Q: What does r2SCAN-D4//ωB97X-D3(BJ) give for gaseous Ti(OH)4 (name: tetrahydroxotitanium) (remark: not checked against measurements)?
A: The vertical ionisation energy (VIE) is 10.61 eV, the IP_ad is 10.19 eV, the electron affinity (adiabatic) is 0.03 eV and the vertical detachment energy of the anion is 0.78 eV.

Task: estimate the PBE0-D3(BJ)//ωB97X-D3(BJ) result for gaseous GeCl4 (name: germanium tetrachloride).
Answer: vertical ionisation energy (VIE) 11.54 eV